[DFT-LDA] Li3NpS4 (Fmmm): total magnetic moment per atom = 0.2 μB per atom